Simulation summary

Compound, Space group, Functional, Result
InAl3O6, Pna21, HSE06, computed smallest direct gap 5.18 eV
Sr3NdNi4, R-3m, r2SCAN, E_form -0.11 eV/atom
SrErAl4, P6/mmm, r2SCAN, volumetric mass density 4.26 g/cm^3; decomposition energy (negative if stable) 68 meV atom⁻¹; density of states at the Fermi level 0.49 per eV per atom
KCu3S2, C2/m, r2SCAN, E_form -0.55 eV/atom